Simulation summary

Within HSE06 (partly with r²SCAN force constants) + Boltzmann transport (3- and 4-phonon and isotope scattering), zinc-blende GeSi (RTA solution for an ordered approximant at T = 300 K) (remark: the real, disordered material conducts heat much less well) is found to have a phonon frequency f_10 at 10% of the accumulated κph of 0.74 THz, a phonon frequency f_50 at 50% of the accumulated κph of 2.2 THz and a phonon frequency f_90 at 90% of the accumulated κph of 4.1 THz.
Within HSE06 (partly with r²SCAN force constants) + T-matrix and Boltzmann transport, Al-site Na (Na(Al)) in AlN (q = -2, defect density 1×10²⁰ cm⁻³, RTA at 300 K, without phonon-carrier scattering) (remark: the same calculation in r2SCAN missed its lab check on dopants that give free carriers; the defect's scattering is probably a little low) is found to have a phonon frequency f_50 at 50% of the accumulated κph of 3.3 THz and a cutoff phonon mean free path for 50% accumulation of κ_lat of 560 nm.
A substitutional Ga impurity (Ga(Si)) in Si (q = -1, defect density 1×10²⁰ cm⁻³, RTA at 300 K, without phonon-carrier scattering) was studied in r²SCAN + T-matrix and Boltzmann transport (remark: this method missed its lab check on dopants that give free carriers), where its phonon frequency f_50 at 50% of the accumulated κph equals 1.7 THz and its cutoff phonon mean free path for 50% accumulation of κ_lat equals 1400 nm.
Ti on C's site in 4H-SiC (space group P63mc) (4H polytype, hexagonal (h) C site, charge +2, Ti relaxed off the site, like an interstitial beside a vacancy, no free-carrier scattering, 1e20 defects/cm³, 300 K, relaxation-time approximation) was studied in PBEsol (partly with r²SCAN force constants) + T-matrix and Boltzmann transport (remark: the same calculation in r2SCAN missed its lab check on dopants that give free carriers; the defect's scattering is probably a little low; from a small supercell, whose images affect the defect strongly), where its phonon frequency f_50 at 50% of the accumulated κph equals 2.3 THz and its cutoff phonon mean free path for 50% accumulation of κ_lat equals 1900 nm.
monoclinic ZrO₂ (space group P2₁/c) (T = 300 K, BTE-RTA) was studied in r²SCAN + Boltzmann transport (3- and 4-phonon and isotope scattering) (remark: the host's anharmonic force constants fit less well than usual), where its phonon frequency f_10 at 10% of the accumulated κph equals 0.90 THz, its phonon frequency f_50 at 50% of the accumulated κph equals 2.9 THz and its phonon frequency f_90 at 90% of the accumulated κph equals 8.3 THz.
Within r²SCAN + T-matrix and Boltzmann transport, Si-site In (In(Si)) in beta-Si₃N₄ (space group P6₃/m) (BTE-RTA, T = 300 K, n_def = 1 × 10^20 cm^-3, charge q = -3, In relaxed into a vacancy–In_i-like complex, phonon–electron scattering omitted) (remark: this method missed its lab check on dopants that give free carriers; the defect's scattering is probably a little low; this method makes the pure crystal's conductivity far too high) is found to have a phonon frequency f_50 at 50% of the accumulated κph of 3.6 THz and a cutoff phonon mean free path for 50% accumulation of κ_lat of 110 nm.
B on Sb's site in zinc-blende GaSb (space group F-43m) (charge -2, no free-carrier scattering, 1e20 defects/cm³, 300 K, relaxation-time approximation) was studied in PBEsol (partly with r²SCAN force constants) + T-matrix and Boltzmann transport (remark: the same calculation in r2SCAN missed its lab check on dopants that give free carriers; the defect's scattering is probably a little low; the host's gap nearly or wholly closes in this functional), where its phonon frequency f_50 at 50% of the accumulated κph equals 0.97 THz and its cutoff phonon mean free path for 50% accumulation of κ_lat equals 430 nm.
Within HSE06 (partly with r²SCAN force constants) + T-matrix and Boltzmann transport, Ga-site P (P(Ga)) in GaAs (1 × 10²⁰ cm⁻³ defects in the +1 charge state, 1 unpaired electron each, at 300 K in the relaxation time approximation, excluding scattering by free carriers) (remark: the same calculation in r2SCAN missed its lab check on dopants that give free carriers; the defect's scattering is probably a little low; leaves out scattering by the defect's spin or reorientation; from a small supercell, whose images affect the defect strongly) is found to have a phonon frequency f_50 at 50% of the accumulated κph of 2.4 THz and a cutoff phonon mean free path for 50% accumulation of κ_lat of 57 nm.
As on Mg's site in MgO (space group Fm-3m) (charge +1, no free-carrier scattering, 1e20 defects/cm³, 300 K, relaxation-time approximation) was studied in r²SCAN + T-matrix and Boltzmann transport (remark: this method missed its lab check on dopants that give free carriers; the defect's scattering is probably a little low), where its phonon frequency f_50 at 50% of the accumulated κph equals 6.3 THz and its cutoff phonon mean free path for 50% accumulation of κ_lat equals 31 nm.
An Al interstitial (Alᵢ) in zinc-blende BP (space group F4̄3m) (q = +3, defect density 1×10²⁰ cm⁻³, RTA at 300 K, without phonon-carrier scattering) was studied in PBEsol (partly with r²SCAN force constants) + T-matrix and Boltzmann transport (remark: the same calculation in r2SCAN missed its lab check on dopants that give free carriers; from a small supercell, whose images affect the defect strongly), where its phonon frequency f_50 at 50% of the accumulated κph equals 3.6 THz and its cutoff phonon mean free path for 50% accumulation of κ_lat equals 890 nm.
Pt on In's site in ZnInGaO4 (space group R3m) (ordered model, charge +1, no free-carrier scattering, 1e20 defects/cm³, 300 K, relaxation-time approximation) was studied in r²SCAN + T-matrix and Boltzmann transport (remark: this method missed its lab check on dopants that give free carriers; the defect's scattering is probably a little low; the real, disordered material conducts heat much less well), where its phonon frequency f_50 at 50% of the accumulated κph equals 1.7 THz and its cutoff phonon mean free path for 50% accumulation of κ_lat equals 220 nm.
Within HSE06 (partly with r²SCAN force constants) + T-matrix and Boltzmann transport, a substitutional Na impurity (Na(C)) in cubic diamond (C) (300 K, defect conc. 1E20/cm3, q = +1, 2 unpaired e⁻, relaxation-time approx., excl. free-carrier scattering) (remark: the same calculation in r2SCAN missed its lab check on dopants that give free carriers; leaves out scattering by the defect's spin or reorientation; rough, as its spin state depends on the k-points) is found to have a phonon frequency f_50 at 50% of the accumulated κph of 8.4 THz and a cutoff phonon mean free path for 50% accumulation of κ_lat of 330 nm.
Al-site Ta (Ta(Al)) in AlAs (defect conc. 1E20/cm³, zero charge, 2 unpaired e⁻, temp. 300 K, relaxation-time approx.) was studied in r²SCAN + T-matrix and Boltzmann transport (remark: this method missed its lab check; leaves out scattering by the defect's spin or reorientation), where its phonon frequency f_50 at 50% of the accumulated κph equals 2.6 THz and its cutoff phonon mean free path for 50% accumulation of κ_lat equals 99 nm.
A vacancy on In's site in c-In₂O₃ (In site with S₆ symmetry, charge state -3, free-carrier scattering neglected, defect concentration 1 × 10²⁰ cm⁻³, at 300 K, within the RTA) was studied in PBEsol (partly with r²SCAN force constants) + T-matrix and Boltzmann transport (remark: the same calculation in r2SCAN missed its lab check on dopants that give free carriers; the defect's scattering is probably a little low; a lower structure may have been missed; this charge state may not be the stable one), where its phonon frequency f_50 at 50% of the accumulated κph equals 1.2 THz and its cutoff phonon mean free path for 50% accumulation of κ_lat equals 130 nm.
Within r²SCAN + T-matrix and Boltzmann transport, a Si interstitial (Siᵢ) in Ge (q = +2, defect density 1×10²⁰ cm⁻³, RTA at 300 K, without phonon-carrier scattering) (remark: this method missed its lab check on dopants that give free carriers) is found to have a phonon frequency f_50 at 50% of the accumulated κph of 1.1 THz and a cutoff phonon mean free path for 50% accumulation of κ_lat of 920 nm.
Zn-site Y (Y(Zn)) in ZnO (q = +1, defect density 1×10²⁰ cm⁻³, RTA at 300 K, without phonon-carrier scattering) was studied in r²SCAN + T-matrix and Boltzmann transport (remark: this method missed its lab check on dopants that give free carriers; the defect's scattering is probably a little low), where its phonon frequency f_50 at 50% of the accumulated κph equals 2.6 THz and its cutoff phonon mean free path for 50% accumulation of κ_lat equals 45 nm.
Within HSE06 (partly with r²SCAN force constants) + T-matrix and Boltzmann transport, Al-site Sc (Sc(Al)) in sapphire (Al₂O₃) (neutral defects, 1 × 10²⁰ cm⁻³, 300 K, RTA) (remark: the same calculation in r2SCAN missed its lab check) is found to have a phonon frequency f_50 at 50% of the accumulated κph of 4.5 THz and a cutoff phonon mean free path for 50% accumulation of κ_lat of 56 nm.
Within r²SCAN + T-matrix and Boltzmann transport, Mg on Al's site in zinc-blende AlP (space group F-43m) (charge -1, no free-carrier scattering, 1e20 defects/cm³, 300 K, relaxation-time approximation) (remark: this method missed its lab check on dopants that give free carriers; the defect's scattering is probably a little low) is found to have a phonon frequency f_50 at 50% of the accumulated κph of 2.7 THz and a cutoff phonon mean free path for 50% accumulation of κ_lat of 270 nm.
Within PBEsol (partly with r²SCAN force constants) + T-matrix and Boltzmann transport, Ga-site Au (Au(Ga)) in β-Ga₂O₃ (octahedral Ga site, +2 charge state, phonon-carrier scattering neglected, defect concentration 1×10²⁰ cm⁻³, 300 K, RTA) (remark: the same calculation in r2SCAN missed its lab check on dopants that give free carriers; the defect's scattering is probably a little low) is found to have a phonon frequency f_50 at 50% of the accumulated κph of 2.1 THz and a cutoff phonon mean free path for 50% accumulation of κ_lat of 71 nm.
A Cu interstitial (Cuᵢ) in GaP (q = +1, defect density 1×10²⁰ cm⁻³, RTA at 300 K, without phonon-carrier scattering) was studied in r²SCAN + T-matrix and Boltzmann transport (remark: this method missed its lab check on dopants that give free carriers; the defect's scattering is probably a little low; may not be converged in the phonon mesh), where its phonon frequency f_50 at 50% of the accumulated κph equals 1.4 THz and its cutoff phonon mean free path for 50% accumulation of κ_lat equals 330 nm.
Interstitial H in cubic BAs (space group F-43m) (charge -1, no free-carrier scattering, 1e20 defects/cm³, 300 K, relaxation-time approximation) was studied in r²SCAN + T-matrix and Boltzmann transport (remark: this method missed its lab check on dopants that give free carriers), where its phonon frequency f_50 at 50% of the accumulated κph equals 3.6 THz and its cutoff phonon mean free path for 50% accumulation of κ_lat equals 200 nm.
In-site Mg (Mg(In)) in InAs (q = -1, defect density 1×10²⁰ cm⁻³, RTA at 300 K, without phonon-carrier scattering) was studied in PBEsol (partly with r²SCAN force constants) + T-matrix and Boltzmann transport (remark: the same calculation in r2SCAN missed its lab check on dopants that give free carriers; the defect's scattering is probably a little low; the change in the bonds probably reaches beyond the atoms calculated; the host's gap nearly or wholly closes in this functional), where its phonon frequency f_50 at 50% of the accumulated κph equals 0.93 THz and its cutoff phonon mean free path for 50% accumulation of κ_lat equals 320 nm.
Cd-site Zn (Zn(Cd)) in CdTe (neutral defects, 1 × 10²⁰ cm⁻³, 300 K, RTA) was studied in HSE06 (partly with r²SCAN force constants) + T-matrix and Boltzmann transport (remark: the same calculation in r2SCAN missed its lab check; a lower structure may have been missed; this charge state may not be the stable one), where its phonon frequency f_50 at 50% of the accumulated κph equals 0.71 THz and its cutoff phonon mean free path for 50% accumulation of κ_lat equals 180 nm.
Sb-site B (B(Sb)) in AlSb (q = -2, defect density 1×10²⁰ cm⁻³, RTA at 300 K, without phonon-carrier scattering) was studied in PBEsol (partly with r²SCAN force constants) + T-matrix and Boltzmann transport (remark: the same calculation in r2SCAN missed its lab check on dopants that give free carriers; the defect's scattering is probably a little low), where its phonon frequency f_50 at 50% of the accumulated κph equals 0.98 THz and its cutoff phonon mean free path for 50% accumulation of κ_lat equals 650 nm.